Calculations on AlN (wurtzite), Zn content 8.33% and Ti content 8.33% of cation sites ((0001) film, biaxial strain ε = +1%, one Al40Zn4Ti4N48 quasirandom cell, no domain walls) with r2SCAN (remark: the same calculation in r2SCAN+rVV10 missed its lab check) yield a piezoelectric constant d33,f of a clamped film (along its normal) of 6.30 pm/V.

Calculations on the gas-phase reaction Si(CH3)3(OC(CH3)(CHC(CH3)(O))) → Si(CH2)(CH3)(OC(CH3)(CHC(CH3)(O))) + CH4 with PBE0-D3(BJ) yield a magnitude of the transition state's imaginary frequency of 1402 cm-1, a C-H distance in the transition state (breaking bond) of 1.503 Å, a Si-C distance in the transition state (breaking bond) of 2.331 Å and a C-H distance in the transition state (forming bond) of 1.373 Å.

Calculations on wurtzite GaN with In on 33.3% of the cation sites ((0001) film at -3% biaxial strain, one quasi-random Ga32In16N48 cell) with r2SCAN+rVV10 yield a mean Born effective charge of Ga (perpendicular to c) of 2.64 e, a mean Born effective charge of Ga (along c) of 2.84 e, a mean Born effective charge of In (perpendicular to c) of 2.76 e, a mean Born effective charge of In (along c) of 2.93 e, a mean Born effective charge of N (perpendicular to c) of -2.68 e and a mean Born effective charge of N (along c) of -2.87 e.

Calculations on a CoAl(110)/Pca2_1-Hf0.5Zr0.5O2(001)/CoAl(110) heterostructure under short-circuit boundary conditions (tFE = 8 cation layers, ordered alloy, CoAl (CsCl type) strained to match the FE, single domain, abrupt electrode/FE interfaces, P = 0 for cubic fluorite) with PBEsol with a finer k-mesh on r2SCAN+rVV10 geometries (remark: the same calculation in r2SCAN+rVV10 missed its lab check; the electrode is strained by up to 6.9%; sensitive to spin; includes any change in the interface's bonding) yield a change in the electron barrier on polarization switching (pointing away from the electrode minus toward it) of -0.77 eV.

Calculations on a Ga atom (bonded to 5 O; 2.74 Å from the defect) at interstitial H (charge -1; as H on metal; nearest metals Ga at 1.6 Å, In at 1.9 Å, Ga at 2.7 Å, Zn at 3.1 Å and Ga at 3.2 Å) in amorphous InGaZnO_x (In/Ga/Zn molar ratio 2/2/1) with r2SCAN (remark: not checked against measurements; a learned potential made the glass; usually not the lowest form at this charge; without the cell's charged background, about 0.2 eV higher per unit of positive charge; with the core hole its sign may differ) yield an initial-state Ga 1s binding-energy shift (relative to its element's mean in the defect-free film) of -0.47 eV and an initial-state Ga 1s binding-energy shift (relative to the same atom without the defect) of -0.08 eV.

With RPBE//rev-vdW-DF2, we obtain for the dissociation of adsorbed O2 into 2 O adatoms on Rh(111) at a Cp coverage of 1.9 nm⁻² (cell cross-section 1.57 nm^2) (remark: the clean surface's value is doubtful; the clean surface's cell may differ in width) an energy of the transition state less that on the clean surface, both relative to the gas of -0.11 eV.

With ωB97M-V//ωB97X-D3(BJ), we obtain for the gas-phase dissociative ionization e⁻ + HfH2F → HfH2⁺ + F + 2 e⁻ (remark: not checked against measurements; a structure keeps a stray imaginary mode) a thermochemical threshold energy at 0 K of 14.10 eV.

Calculations on a C atom (in C4H12N, which has no bond to the surface; bonded to 3 H and C) of reacted BuNH2 (turned into C4H12N (with H from the slab, with no bond to the surface)) on hydroxylated anatase TiO2(001), with 4.7 terminal OH per nm² (coverage 0.78 per nm²) with r2SCAN ΔSCF on r2SCAN+rVV10 geometries (remark: not checked against measurements; the real surface's full reconstruction is left out; other products may be lower) yield a core-level C 1s binding-energy shift (relative to C bonded to 3 H and C in gaseous BuNH2) of -0.19 eV, an initial-state part of the C 1s shift (relative to C bonded to 3 H and C in gaseous BuNH2) of 0.79 eV and a final-state (screening) part of the C 1s shift (relative to C bonded to 3 H and C in gaseous BuNH2) of -0.98 eV.

With r2SCAN + T-matrix and Boltzmann transport, we obtain for Gd substituting for Al (GdAl) in alpha-aluminum(III) oxide in No. 167 (uncharged defects at 1E20/cm3, mean over crystal directions) (remark: this method missed its lab check; may not be converged in the phonon mesh) a lattice thermal conductivity at 300 K (free paths limited by boundaries to 20 nm) of 10.5 W/(m K), a lattice thermal conductivity at 300 K (free paths limited by boundaries to 100 nm) of 15.5 W/(m K) and a lattice thermal conductivity at 300 K (free paths limited by boundaries to 1000 nm) of 21.0 W/(m K).

Calculations on adsorbed RhH(PF3)3 on Al/Rh-terminated RhAl(110) with RPBE//rev-vdW-DF2 (remark: the same calculation in rev-vdW-DF2 missed its lab check; some starts fell apart, so it may be short-lived) yield a formation energy (against Rh(s), HF(g), PH3(g) and H2(g)) of -5.19 eV.

Calculations on CH3CHI(ads) on Ru(0001) with r2SCAN+rVV10//rev-vdW-DF2 (remark: the same calculation in rev-vdW-DF2 missed its lab check) yield a formation energy (against CH4(g), HI(g) and H2(g)) of 1.93 eV.

Calculations on the gas-phase reaction AlMe2Cl(NHMe2) → AlMe2Cl + HNMe2 with PBE0-D3(BJ) yield a Al-N distance to the leaving ligand in the reactant of 2.044 Å, a total Wiberg-Mayer bond order to the leaving ligand of 0.40, a relaxed force constant of the bond that breaks of 119 N/m, a Bader charge on the leaving ligand in the reactant of 0.02 e and an electronic dissociation energy to unrelaxed fragments of 173 kJ/mol.

Calculations on an O atom (bonded to H, and to 3 Al of the surface) of intact adsorbed OH on bare Al(111) surface (adsorbed at an areal density of 0.91/nm²) with r2SCAN on r2SCAN+rVV10 geometries yield a Bader charge of O (ground state) of -1.68 e, a Bader charge of O (with the core hole, counting its charge) of -1.17 e and an adsorbate's gain of Bader electrons with the core hole (which overstates the charge transfer) of 0.38.

With r2SCAN-D4//rev-vdW-DF2, we obtain for solid Zn2(C6H12NS2)4 (C6H12NS2 has SMILES CCN(C(=S)[S-])C(C)C) (2 formula units per primitive cell of the P21/c molecular crystal) (remark: the same calculation in rev-vdW-DF2 missed its lab check on differences between like compounds; melting and decomposition are ignored; this method overstates metal-organics' vapor pressures, on average over tenfold) a log10 of the vapor pressure in Pa (25 °C) of -6.8, a log10 of the vapor pressure in Pa (175 °C) of 1.7, a log10 of the vapor pressure in Pa (225 °C) of 3.4, a log10 of the vapor pressure in Pa (275 °C) of 4.7 and a sublimation temperature at a vapor pressure of 1 Torr of 460 K.

Calculations on the reaction Si-O + NH3 → Si-NH2 + H-O of one molecule with one Si-O bond in a-Si4O5N2 (a single 1.65 Å bond, picked for its low TS energy, between the attacked Si (bound to 2 O, 2 N) and the leaving O (bound to 2 Si, bond angle 91°)) with r2SCAN+rVV10 (remark: barely checked against measurements; a learned potential made the glass; probably about 0.2 eV too low, to judge by coupled cluster on molecules) yield a transition-state energy (relative to the free gas and the empty glass) of 0.22 eV and an activation barrier (from the molecule's lowest state beside the bond) of 0.59 eV.

With r2SCAN+rVV10, we obtain for the rutile phase of TiO2 ((110) film strained 50% of the way to the lattice of RhO2, space group Ima2) (remark: not checked against measurements) a strain energy relative to the stress-free cell of 20.4 meV per formula unit, a mean in-plane stress (positive if tensile) of 2.9 GPa, a strain imposed on the film's plane through the basal lattice constant (positive if tensile) of -1.22 % and a strain imposed on the film's plane through lattice constant c (positive if tensile) of 2.28 %.

With r2SCAN+rVV10, we obtain for the etch step (*O)3SiCl + HF(g) + H2O(g) → (*O)3SiF + HCl(g) + H2O(g) (HF replacing Cl, with H2O as the proton's relay) on α-cristobalite SiO2(101) with 4.9 Cl per nm² (1.63 nm² cell) a Si-F distance at the transition state (a bond that the reaction forms) of 1.84 Å, a O-H distance at the transition state (a bond that the reaction forms) of 1.09 Å, a Cl-H distance at the transition state (a bond that the reaction forms) of 2.12 Å, a F-H distance at the transition state (a bond that the reaction breaks) of 1.28 Å, a O-H distance at the transition state (a bond that the reaction breaks) of 0.99 Å and a Si-Cl distance at the transition state (a bond that the reaction breaks) of 2.17 Å.

With HSE06-D3(BJ)//r2SCAN+rVV10, we obtain for the reaction O-H* + SiH3(NiPr2) → O-SiH3* + HNiPr2 (first ligand exchange) on Ge(100)-2×1 covered by OH and H (one each per dimer), same-side OH arrangement along the dimer row (periodic surface cell, 1.28 nm²) (remark: r2SCAN+rVV10 missed its lab check on barriers; a higher saddle may lie on the way; includes a rearrangement after desorption) an overall barrier (largest rise from any state to a later one, desorption included) of 0.53 eV.

Calculations on Cd_Sn in free-standing monolayer 1T-SnSe2 with r2SCAN+rVV10 (remark: not checked against measurements) yield a formation energy when neutral (from hcp Cd and α-Sn) of 1.42 eV.

With rev-vdW-DF2, we obtain for the reaction Ru(tmm)(CO)3(g) + 3 [AlH(CH3)2]2(g) → RuAl6(s) + CH3C(CH2)CH3(g) + 3 CO(g) + 2 H2(g) + 12 CH3(g) (tmm: trimethylenemethane) (remark: this method missed its lab check, putting depositions too far uphill) an electronic reaction energy of 22.47 eV, a reaction free energy with each gas at 1 bar (200 °C) of 12.07 eV, a reaction free energy with each gas at 1 bar (300 °C) of 10.16 eV and a reaction free energy with each gas at 1 bar (400 °C) of 8.26 eV.

With PBEsol, we obtain for randomly distributed Pt vacancies in platinum monosilicide (PtSi) in No. 62 (c = 12.0/100 per lattice site, or 24% relative to Pt sites only) (remark: the perfect host distorts too; a cell changed shape, which a film might not allow) a density of 10.6 g/cm³ and a volume change from the perfect crystal with as many sites (uncertain by 0.5 points or more) of -7.3 %.

Calculations on the aqueous cleavage of the Si-C bond of Si(OH)3-C2H5 (a cluster model of a low-k film, as made or after a plasma) by OH⁻ (3 extra explicit H2O, [etchant] = 1 M, associative pathway) with PBE0-D3(BJ)/SMD//B3LYP-D4 (remark: this method missed its lab check; the change with temperature is unreliable) yield a log10 of the Eyring rate per bond in s⁻¹ (80 °C, 1 mol/L of etchant) of -8.8.

Calculations on gaseous GeH2Me (name: dihydrido(methyl)germanium) with binary-encounter-Bethe (BEB) theory on Hartree-Fock orbitals with an ωB97M-V threshold (remark: not checked against measurements) yield a total electron-impact ionization cross section at 10 eV of 0.339 Å², a total electron-impact ionization cross section at 12 eV of 0.671 Å², a total electron-impact ionization cross section at 15 eV of 1.64 Å², a total electron-impact ionization cross section at 20 eV of 3.45 Å², a total electron-impact ionization cross section at 30 eV of 5.85 Å² and a total electron-impact ionization cross section at 50 eV of 7.41 Å².

Calculations on SiH4 on bare beta-Mo2N(001) (0.69 intact molecules per nm²) with RPBE (remark: the same calculation in r2SCAN+rVV10 missed its lab check; the surface is metastable, as it has a lower form; at best metastable, as a reacted form is lower in r2SCAN+rVV10) yield an adsorption energy (negative if bound) of -0.24 eV.

Calculations on the (111) ISF in zb-ZnSe0.75S0.25 (random alloy) (no solute enrichment or depletion) with r2SCAN (remark: this method missed its lab check) yield a fault energy of 16.8 mJ/m².

With B2GP-PLYP-D3(BJ)//ωB97X-D3(BJ), we obtain for the gas-phase dissociative ionization e⁻ + Ru(CO)3(tBu-dad) → Ru(CO)2(tBu-dad) + CO⁺ + 2 e⁻ (tBu-dad: 1,4-di-tert-butyl-1,4-diazabutadiene) (remark: not checked against measurements; spin-contaminated; a ground state's spin is unsure) a thermochemical threshold energy at 0 K of 15.58 eV.

With ωB97M-V without VV10//ωB97X-D3(BJ), we obtain for gaseous CHClI2 (name: chlorodiiodomethane) (remark: not checked against measurements) a mean static electronic polarizability of 14.3 Å³.

Calculations on 12.5 cat% Y-doped polar orthorhombic HfO2 (Pca21) with charge-compensating vacancies on 3.12% of the oxygen sites and dopants sequentially filling neighboring cation layers perpendicular to the c axis (stress-free Hf28Y4O62 cell, monodomain, 1 = long axis, 3 = polarization direction with fluorite as the nonpolar reference) with HSE06 (remark: not checked against measurements; a more distorted form of the stress-free polar phase is lower) yield an elastic constant C11 of 352 GPa, an elastic constant C22 of 395 GPa, an elastic constant C33 of 395 GPa, an elastic constant C23 of 131 GPa, an elastic constant C13 of 104 GPa and an elastic constant C12 of 139 GPa.

With ωB97M-V//ωB97X-D3(BJ), we obtain for the product complex of the gas-phase protolysis Cu(Me-amd) + HCOOH → Cu(HCOO) + HMe-amd (singlet; HMe-amd: N,N'-dimethylacetamidine, Me-amd: N,N'-dimethylacetamidinate) (remark: not checked against measurements) an enthalpy at 298 K relative to the separated reactants of -237.2 kJ/mol.

With binary-encounter-Bethe (BEB) theory on Hartree-Fock orbitals with an ωB97M-V threshold, we obtain for gaseous AlMe (name: methylaluminium) (remark: not checked against measurements) a total electron-impact ionization cross section at 50 eV of 7.21 Å², a total electron-impact ionization cross section at 70 eV of 7.06 Å², a total electron-impact ionization cross section at 100 eV of 6.45 Å², a total electron-impact ionization cross section at 200 eV of 4.69 Å², a total electron-impact ionization cross section at 500 eV of 2.58 Å² and a total electron-impact ionization cross section at 1000 eV of 1.52 Å².

Calculations on WBe12 in No. 139 (relaxed using the r2SCAN functional) with PBEsol yield a mean Fermi velocity of 7.59 ×10⁵ m/s.

Calculations on interstitial Ti (Ti_i) in rutile tin(IV) oxide (dopant-favourable growth limit, μ_Ti − μ_Ti(elemental) = -4.39 eV) with r2SCAN with HSE06 band edges (remark: a lower state may be missing; an unsure finite-size correction; not checked against measurements) yield a formation energy with Fermi level at valence band top (charge +4) of -6.04 eV, a formation energy with Fermi level at valence band top (charge +3) of -3.93 eV and a formation energy with Fermi level in mid gap of -0.34 eV.